DFT results

When an isolated sheet of S4 Te2 W3 is calculated with Stillinger-Weber (force field) (remark: doubtful: the cell and its end members may not have kept one structure), the E<sub>mix</sub> (reference: WTe<sub>2</sub> and WS<sub>2</sub> sheets of the same type) is 49.23 meV per atom.
When Pb replacing Pt (Pb<sub>Pt</sub>) in cubic Ir1 Mo6 Pt1 (Pm-3) (1 in 4) is calculated with r²SCAN, the substitutional energy is 2.23 eV.
We ran HSE06@PBE on a (110)-oriented alpha-CsCl surface (11.5 Å film) and found that its computed bandgap energy is 5.66 eV. Measurements on bulk CsCl (Pm-3m) find a band gap of 8.0 eV.
When F substituting for O in Y2BiO2 (I4/mmm) (under -0.75% of biaxial strain in the (001) plane (on the ordered crystal's own axes), 1 in 10) is calculated with GGA-PBE, the DOS near E<sub>F</sub> (about ±0.4 eV) is 0.117 states/eV per atom.
We ran r²SCAN+D3(BJ) on a neutral Cd vacancy in MgCdSSe (P3m1) (36-atom cell) and found that its M<sub>tot</sub> per cell is 2 μB and its maximum local spin moment is 0.282 μB.
When monoclinic Ge2 S3 Sb2 Se2 (Cm) is calculated with GGA-PBE (remark: doubtful: the gap is so narrow that the bands may be inverted), the CBM effective mass is 0.12 m_e.
When a (100)-oriented tetragonal Au2 Ca2 Pb1 surface (P4/mbm) (4.0 Å film) is calculated with PBEsol+D3(BJ), the vacuum work function is 3.33 eV.
When a (11-20)-oriented rhombohedral Al1 H6 La1 surface (R-3m) (12.9 Å film) is calculated with GGA-PBE, the ionization potential is 5.39 eV.